DFT results

Compound & Space group & Theory & Result \\
\hline
KInF$_{4}$ & No. 62 & r²SCAN & r²SCAN bandgap excluding SOC 5.43 eV \\
Cs$_{2}$SrCdSb$_{2}$ & No. 26 & HSE06 & calculated band gap 0.93 eV \\